r2SCAN on HSE06 geometries run on 4H-CSi, vacancy–Ti defect pair (v_{C}–Ti_{Si}), 4H polytype, charge +1, spin 1/2, on the hexagonal site of C and the quasi-cubic site of Si, about Cs symmetry, nucleus: C with 4 Si at 1.87 to 1.93 Å, 2.87 Å from the atom with the most spin (remark: in a test radical the isotropic part was over 25% off the all-electron value) finished: isotropic ¹³C hyperfine coupling constant = 42.9 MHz, dipolar ¹³C hyperfine coupling constant T (A∥ = a_iso + 2T) = 6.51 MHz
r2SCAN+rVV10 run on a rearranged form of bare monoclinic HfO2(001), after adsorbing 2.8 HF per nm², 1.05 nm² cell (remark: a rebuilt layer, which a real surface needn't reach; from a provisional projection) finished: mean H-O ICOHP for added hydrogen bonded to 1 O = -9.26 eV, ICOBI_avg (H–O) for added H with 1 H–O bonds = 0.77
r2SCAN+rVV10 run on wurtzite GaN(0001) film sandwiched between two Cu(111) electrodes under short-circuit boundary conditions, 8-cation-plane slab, fcc Cu epitaxially strained to the slab, atomically abrupt contacts, no domain walls (remark: not checked against measurements) finished: out-of-plane internal field E_int in the film (positive if parallel to the polarization) = 0.6 MV/cm
optB88-vdW//r2SCAN+rVV10 run on β-Si3N4(0001) slab with coverages of 6.0 nm⁻² for Si-H and 6.0 nm⁻² for NH, reaction Si-H* + SiMe3(NMe2) → Si-NMe2* + SiHMe3 (SiMe3(NMe2) = (dimethylamino)trimethylsilane), supercell area of 1.50 nm² (remark: not checked against measurements) finished: ΔE_rxn (separated reactants → adsorbed products) = -0.70 eV, ΔE_rxn (separated reactants → separated products) = -0.18 eV, by-product desorption energy = 0.52 eV
DFT (r2SCAN) run on amorphous Ga2O3, O atom (neighbours Ga at 1.83 Å (which has 4 O), Ga at 1.92 Å (5 O), Ga at 1.99 Å (3 O); 3.23 Å from the defect) at an O vacancy (charge 0; the missing O was bonded to 3 Ga; nearest metals Ga at 1.6 Å, Ga at 1.6 Å, Ga at 3.0 Å, Ga at 3.1 Å and Ga at 3.8 Å) (remark: not checked against measurements; a learned potential made the glass; with the core hole its sign may differ) finished: initial-state oxygen 1s core-electron binding energy minus its mean value in the film without defects = 0.44 eV, defect-induced initial-state shift in the O 1s binding energy of the same atom = -0.39 eV
DLPNO-CCSD(T)/CBS//B3LYP-D4 plus ωB97M-V/SMD solvation run on the aqueous cleavage of the Ge-H bond of Ge(SiH3)F2-H (a cluster model of SiGe) by OH⁻, 3 further explicit waters, etchant at 1 mol/L, associative path (remark: this method missed its lab check) finished: ΔG of the first intermediate (adduct) vs. separated reactants at 25 °C = -43.8 kJ/mol, Gibbs energy of the 2nd intermediate with respect to the infinitely separated reactants at 25 °C (bond ruptured, new group attached to the centre) = 88.2 kJ/mol, free energy of the H-transfer transition state TS3 relative to the isolated reactants at 25 °C = 85.3 kJ/mol, Gibbs energy ΔG of the post-reactive complex relative to the reactants at infinite separation (25 °C) = -67.4 kJ/mol
r2SCAN on r2SCAN+rVV10 geometries run on OH-terminated α-cristobalite SiO2(101) bearing 4.9 single Si–OH groups per square nanometer, C atom (in C16H41N4Nb; bonded to 3 H and C; one of 9 alike) of reacted Nb(NtBu)(NEt2)3 (turned into C16H41N4Nb (with H2 from the slab, on O)), coverage 0.61 × 10¹⁴ cm⁻² (remark: other products may be lower) finished: ground-state QTAIM charge of C = -0.01 e, Bader atomic charge q(C) in the core-hole final state, hole charge counted = -1.12 e, increase in the adsorbate's Bader electron population with the core hole (an overestimate of the charge transfer) = 0.06, range (max − min) of C 1s shifts over like atoms in the initial-state approximation = 0.77 eV
DFT (r2SCAN) run on amorphous In-Ga-Zn oxide (In:Ga:Zn = 10:1:1), In atom (neighbours O at 2.08, 2.14, 2.16, 2.24, 2.26 and 2.29 Å; nearest metal Ga at 2.99 Å; 2.6 Å from the defect) at interstitial H (charge +1; as a hydroxyl; nearest metals In at 2.6 Å, In at 2.7 Å, In at 2.7 Å, Ga at 2.9 Å and In at 3.0 Å) (remark: not checked against measurements; a learned potential made the glass; without the cell's charged background, about 0.2 eV higher per unit of positive charge; with the core hole its sign may differ) finished: initial-state indium 1s core-electron binding energy minus its mean value in the film without defects = 0.24 eV, defect-induced initial-state shift in the In 1s binding energy of the same atom = 0.48 eV
DFT (r2SCAN) run on InGaZnO4 quenched into the amorphous state at 270 K ps⁻¹, O atom (bonded to 1 In and 3 Ga; 3.89 Å from the defect) at an O vacancy (charge 0; the missing O was bonded to 1 In and 2 Ga; nearest metals Ga at 1.7 Å, In at 2.0 Å, Ga at 2.1 Å, Ga at 3.0 Å and Zn at 3.3 Å) (remark: not checked against measurements; a learned potential made the glass; with the core hole its sign may differ) finished: initial-state oxygen 1s core-electron binding energy minus its mean value in the film without defects = 0.65 eV, defect-induced initial-state shift in the O 1s binding energy of the same atom = -0.18 eV
HISS run on oxygen-vacancy–hydrogen complex near the interface of an amorphous HfO2 film on amorphous In2O3, 1.0 Å deep in a-HfO2, measured from interface 1 (remark: one site in one model; shallow levels aren't counted; the passivant doesn't stay bonded at the defect; a nearby site is lower; a lower state of another sort isn't counted; its depth differs with its charge) finished: stable defect charge from VBM to CBM of amorphous In2O3 = 3 e
hybrid DFT (HSE06) run on wurtzite AlN, N self-interstitial (N_{i}), charge -2, spin 1/2, about Cs symmetry, nucleus: Al with 4 N at 1.77 to 1.90 Å, 3.1 Å from the atom with the most spin (remark: this charge is never the stable one; the isotropic part lacks core polarization) finished: isotropic hyperfine parameter a for ²⁷Al = -12.2 MHz, ²⁷Al anisotropic hyperfine constant b (A∥ = a + 2b) = 1.17 MHz
ωB97M(2)//PBE0-D3(BJ) run on gas-phase reaction TiCp(OMe)3 + NH3 → Ti(NH2)(OMe)3 + CpH (remark: not checked against measurements; the barrier from the reactants' complex may be much higher) finished: one-step activation enthalpy at 298 K relative to the separated reactants = 132.5 kJ/mol
r2SCAN on r2SCAN+rVV10 geometries run on gaseous 2,2,6,6-tetramethyl-3,5-heptanedione (enol) (Hthd), C atom (bonded to 3 H and C; C-C 1.54 Å; the lower in binding energy of 2 such; one of 3 alike), free gas-phase molecule finished: ground-state QTAIM charge of C = -0.01 e, Bader atomic charge q(C) in the core-hole final state, hole charge counted = -1.12 e, range (max − min) of C 1s shifts over like atoms in the initial-state approximation = 0.09 eV
r2SCAN-D4//ωB97X-D3(BJ) run on reaction HfH2Cl(g) → HfH2(g) + Cl(g) (remark: not checked against measurements) finished: 0 K bond dissociation energy = 5.55 eV
harmonic transition-state theory on RPBE//rev-vdW-DF2 run on RhCl(CO)2 + Al → Rh(CO)2 + AlCl (all species adsorbed on Al/Rh-terminated RhAl(110)) (remark: close to its periodic image, so may depend on the cell's size) finished: log10 of the forward rate constant in s⁻¹ at 200 °C, per site at unit coverages = 11.2, log10 of the forward rate constant in s⁻¹ at 300 °C, per site at unit coverages = 11.6, log10 of the forward rate constant in s⁻¹ at 400 °C, per site at unit coverages = 11.9, log10 of the reverse rate coefficient in s⁻¹ per surface site at 300 °C, for unit coverages of the reacting species = -5.9
r2SCAN+rVV10 run on short-circuited TiN(111)/Pca2_1-Hf0.5Zr0.5O2(001)/TiN(111) heterostructure with each electrode terminated by its Ti plane, 8 cation planes thick, ordered alloy, rock-salt TiN strained to fit the film, abrupt single-domain model, polarization counted from cubic fluorite, polarized from bottom to top, with one O vacancy in the outermost layer at the bottom interface, one per 79 Å², neutral cell, planes counted from the interface that the polarization points away from (remark: not checked against measurements; the film became distorted at an interface) finished: average cation charge from Bader analysis in cation layer 7 = 2.54 e, average cation charge from Bader analysis in cation layer 8 = 1.96 e
rev-vdW-DF2 run on adatom of H on free-standing puckered monolayer GeS (remark: one charge is never the lowest in HSE06 (negative U); such values missed their lab check) finished: (0/+) thermodynamic transition level above the valence band edge = 1.01 eV, donor ionization energy (0/+) = 0.65 eV, defect level ε(+1/0) with respect to the vacuum level = -4.15 eV, acceptor ionization energy (-/0) = 0.86 eV, (-/0) thermodynamic transition level below the conduction band edge = 0.79 eV, defect level ε(0/-1) with respect to the vacuum level = -4.29 eV
HSE06 on r2SCAN geometries run on amorphous In-Ga-Zn oxide (In:Ga:Zn = 3:1:2), O atom (bonded to 3 In and 1 Zn; 2.47 Å from the defect) at interstitial H (charge -1; as a hydroxyl; nearest metals Zn at 2.2 Å, In at 2.5 Å, In at 2.7 Å, Ga at 3.3 Å and Ga at 3.3 Å) (remark: such values missed their lab check; a learned potential made the glass; the structure isn't a minimum in HSE06; it may ionize in a larger cell; metals trap two of the electrons, and in HSE06 such forms are almost never as stable as charge +1; includes a lasting rearrangement of the glass) finished: nuclear quadrupole coupling constant C_Q of ¹⁷O = 2.06 MHz
r2SCAN+rVV10 run on bare m-HfO2(-111) surface, reaction Hf* + 4 CF3COOH(g) → Hf vacancy holding 4 H + Hf(CF3COO)4(g) at a top Hf atom (originally bonded to 6 O), cell area 1.31 nm² (remark: this method missed its lab check on which materials etch) finished: overall reaction energy per removed atom = -1.86 eV
harmonic transition-state theory on rev-vdW-DF2 run on decomposition of adsorbed RuO(C2H4)F3 to adsorbed RuOF3 and adsorbed C2H4 on the Ru(0001) surface (remark: this method missed its lab check on barriers; only an estimate, as no saddle converged; further bonds break past the saddle) finished: lg(k_fwd/s⁻¹) at 200 °C = 8.5, lg(k_fwd/s⁻¹) at 300 °C = 9.4, lg(k_fwd/s⁻¹) at 400 °C = 9.9, log10 of the reverse rate coefficient in s⁻¹ per surface site at 300 °C, for unit coverages of the reacting species = 5.3
r2SCAN+rVV10 run on Si0.5Ge0.5(100)(2×1) with one H on each dimer atom and 1.6 HF per nm² adsorbed onto it, reaction HF(g) → HF(surface, split or whole), cell area 1.23 nm² (remark: this method missed its lab check on metals; a rebuilt layer, which a real surface needn't reach; one random arrangement of the alloy) finished: cumulative average reaction energy up to this coverage, starting from zero = -1.35 eV, interval-averaged reaction energy (coverage from 0.8/nm² to the current coverage) = -1.49 eV
DFT (r2SCAN) run on amorphous In-Ga-Zn oxide (In:Ga:Zn = 2:1:2), O atom (bonded to 3 In and 1 Ga; 3.45 Å from the defect) at interstitial H (charge -1; as a hydroxyl; nearest metals In at 2.6 Å, In at 2.6 Å, Zn at 2.7 Å, Zn at 2.8 Å and Zn at 3.0 Å) (remark: not checked against measurements; a learned potential made the glass; it may ionize in a larger cell; metals trap two of the electrons, and in HSE06 such forms are almost never as stable as charge +1; includes a lasting rearrangement of the glass; without the cell's charged background, about 0.2 eV higher per unit of positive charge; with the core hole its sign may differ) finished: initial-state oxygen 1s core-electron binding energy minus its mean value in the film without defects = 0.16 eV, defect-induced initial-state shift in the O 1s binding energy of the same atom = 0.18 eV
DFT (PBEsol) run on halite-type AlN with gadolinium replacing 4.17% of the host cations, relaxed lattice parameters and positions (zero stress), one Al46Gd2N48 SQS, no configurational averaging (remark: not checked against measurements) finished: a = 4.101 angstrom
hybrid DFT (HSE06) run on α-Al2O3, vacancy–N defect pair (v_{O}–N_{O}), in the most stable geometry along its diffusion pathway (remark: a rival form or path lies close; not checked against measurements) finished: algebraically smallest eigenvalue of Pij, the elastic dipole tensor, in the -1 charge state with EF at the valence-band edge (positive if the crystal expands) = -2.9 eV, second-largest principal value of the elastic dipole tensor Pij at q = -1 with the Fermi level at the valence band edge (positive sign for expansion) = 3.2 eV, highest elastic dipole principal value for the defect with charge -1, Fermi level at the top of the valence band (expansion positive) = 8.6 eV
hybrid DFT (HSE06) run on OH on Se's site in free-standing monolayer InSe finished: ground-state charge for electron chemical potential at midgap = 1 e, stable charge state, max. = 1 e, most negative thermodynamically stable charge = -1 e
RPBE//rev-vdW-DF2 run on reaction Co(CH3CH(CH3)NCHCHNC(CH3)CH3)(iPr-dad)* → Co(iPr-dad)* + CH3CH(CH3)NCHCHNC(CH3)CH3* on Al/Co-terminated CoAl(110), iPr-dad: 1,4-diisopropyl-1,4-diazabutadiene (remark: the program warned about an electronic state; the barrier may be far too high, as the path may not begin at the reactant's lowest pose) finished: transition-state energy relative to the adsorbed reactant = 1.00 eV
RPBE ΔSCF on r2SCAN+rVV10 geometries run on NiSi(010) (clean surface, Pnma indexing, b = shortest axis), surface Ni atom (bonded to 4 Si, and to In of the adsorbate; 0.1 Å below the adsorbate-free surface's top heavy atom; one of 2 alike) beside reacted InMe3 (split into CH3In (on Ni and Si) and 2 × CH3 (on Si)), coverage 0.89 × 10¹⁴ cm⁻² (remark: its lab check passed, but had no case like this; the thin slab distorts; the surface is metastable, as it has a lower form; other products may be lower) finished: Ni 2p3/2 BE shift from the substrate signal = -0.82 eV
rev-vdW-DF2//r2SCAN+rVV10 run on clean (110) facet of W, reaction Hf(MeCp)2Me(OMe) → C14H19HfO* + H* (by C-H scission; Hf(MeCp)2Me(OMe) = methoxo(methyl)bis(methylcyclopentadienyl)hafnium) at a full inhibitor layer of acetylacetone (enol) (bound by Hacac → C5H7O2* + ½ H2; 2.7 per nm²), supercell area of 1.48 nm² (remark: not checked against measurements) finished: ΔE_rxn (separated reactants → adsorbed products) = 0.38 eV
PBE0-D3(BJ)//ωB97X-D3(BJ) run on gas-phase dissociative electron attachment e⁻ + BMe(OMe)2 → BMe(OMe)⁻ + OCH3 (remark: not checked against measurements) finished: thermochemical threshold at 0 K = 5.46 eV
transition-state theory on HSE06-D3(BJ)//r2SCAN+rVV10 run on amorphous TiO2 film surface with an areal OH density of 4.1/nm², reaction O-H* + MoO2(acac)2 → O-MoO2(acac)* + Hacac (MoO2(acac)2 = bis(acetylacetonato)dioxomolybdenum), A = 1.46 nm², P = 10 Pa (remark: r2SCAN+rVV10 missed its lab check on sticking probabilities; a lower path may exist; a lower, reacted state exists; one patch of a glass that a learned potential made; the saddle may be that of another motion; with estimated vibrations) finished: base-10 logarithm of the per-site net rate in s⁻¹ at 150 °C, assuming no competing reactions = 2.8, base-10 logarithm of the per-site net rate in s⁻¹ at 250 °C, assuming no competing reactions = 4.0, base-10 logarithm of the per-site net rate in s⁻¹ at 350 °C, assuming no competing reactions = 3.9, base-10 logarithm of the per-site net rate in s⁻¹ at 450 °C, assuming no competing reactions = 3.2
r2SCAN+rVV10 run on bare Mo(110), MoCl5 adsorbed on a full inhibitor layer of ethanethiol (bound by EtSH → C2H5S* + ½ H2; 5.9 per nm²), less one molecule per cell,, 1.54 nm² cell (remark: not checked against measurements; the inhibitors move aside, over an unknown barrier) finished: molecular adsorption energy (negative if bound) = -3.95 eV
DFT (r2SCAN) run on AsGa [#216], tellurium on the arsenic sublattice at the As-core 30° Shockley partial dislocation, Burgers vector 1/6⟨112⟩, line along ⟨110⟩, glide plane (111), core structure: glide set, with its core atoms paired along the line, one defect per 16.0 Å of line (remark: this method missed its lab check in Si; the core shifts or is rebuilt, so it depends on the defects' spacing; includes the potential of a charged line, which depends on the cell) finished: defect–dislocation interaction energy at EF = Eg/2 above the VBM, attraction counted as positive, charge -1 at the core and +1 in bulk = 0.50 eV, binding energy to the dislocation in charge state +1 (positive = attractive) = 0.05 eV